DFT results

- amorphous ZrF4, reaction Zr* + 4 F* + 2 HBr(g) → Zr vacancy + ZrF2Br2(g) + 2 HF(g) at a top Zr atom (originally bonded to 6 F), 1.39 nm² cell: RPBE//r2SCAN+rVV10 (remark: r2SCAN+rVV10 missed its lab check on which materials etch; one site of one small amorphous model) overall reaction energy, normalised to the number of atoms removed 1.80 eV
- CdF2(111), reaction Cd* + 2 F* + C2H6(g) → Cd vacancy + CdF(C2H5)(g) + HF(g) at a top Cd atom (originally bonded to 7 F), 1.50 nm² cell: HSE06-D3(BJ)//r2SCAN+rVV10 (remark: r2SCAN+rVV10 missed its lab check on which materials etch) overall reaction energy, normalised to the number of atoms removed 4.66 eV